Crystal & Symmetry & Theory & Magnetization M [μB/atom] \\
\hline
Na4P2Se6 & Cmce & r2SCAN+rVV10 & 0.00 \\
GST-124 (GeSb2Te4) & R3m & r2SCAN+D4 & 0.00 \\
LaNi2GeAs & P4/nmm & r2SCAN & 0.00 \\
InAsO3 & Pnma & HSE06+D3 & 0.00 \\